{"formula": "HfSnS2Se2", "sg": "Cm", "case": "-4.5% uniaxial strain along [001]", "xc": "r2SCAN+D3(BJ)", "average volume per atom [Å3/atom]": 24}
{"formula": "In₃Ga₂P₂As₃", "sg": "C2", "xc": "r2SCAN+D3(BJ)+SOC", "E_form [eV per atom]": -0.4}